First-principles data

BiMgCaI (space group R-3m)
functional: rVV10
enthalpy of formation: -1.1 eV per atom

Ag2SbAlTe4 (space group I-4)
functional: HSE06
remark: doubtful: the cell is unstable against strain in DFT
elastic constant C11: 47.30 GPa
elastic constant C12: 34.18 GPa
elastic constant C13: 34.79 GPa
elastic constant C33: 49.17 GPa
elastic constant C44: -18.24 GPa

CuMoFr2I6 (space group Fm-3m), at a pressure of 1 GPa
functional: HSE06
remark: not the ground state
lattice parameter a: 11.42 Å
D_calc: 6.103 g/cm3
mean nearest-neighbour (NN) spacing: 3.067 Å
shortest bond length from Cu to its first coordination sphere: 2.894 Å
longest Cu–X distance (X = first-shell neighbor): 2.894 Å
volumetric strain: -4.149 %

Lu2Sn2O7 (space group Fd-3m)
functional: PBEsol+D3
calculated minimum direct band gap: 2.773 eV